Formula, Symmetry, Case, Theory, Remark, Result
3C-SiC, F-43m, Mg on Si's site, DD-RSH-CAM, further charges may be stable, (+/0) charge transition level above the VBM 0.65 eV; (+/0) charge transition level below the CBM 1.81 eV; (0/−) charge transition level above the VBM 1.08 eV; (0/−) charge transition level below the CBM 1.38 eV; (−/2−) charge transition level above the VBM 1.48 eV; (−/2−) charge transition level below the CBM 0.98 eV
TbLiSe2, R-3m, arsenic dopant on a selenium site, r2SCAN with HSE06 band edges, 4f levels left out, (3+/+) charge transition level above the VBM 0.21 eV; (3+/+) charge transition level below the CBM 2.10 eV; (0/−) charge transition level above the VBM 0.84 eV; (0/−) charge transition level below the CBM 1.47 eV
LiNbO3-type lithium metatantalate, -, nitrogen in an interstitial position, HSE06, -, (0/−) charge transition level above the VBM 3.37 eV; (0/−) charge transition level below the CBM 2.03 eV; (−/3−) charge transition level above the VBM 4.14 eV; (−/3−) charge transition level below the CBM 1.26 eV
c-diindium trioxide, -, carbon dopant on an oxygen site complexed with hydrogen in an interstitial position, r2SCAN, the host may rearrange around C_O–H_i(+3), (3+/+) charge transition level above the VBM 1.39 eV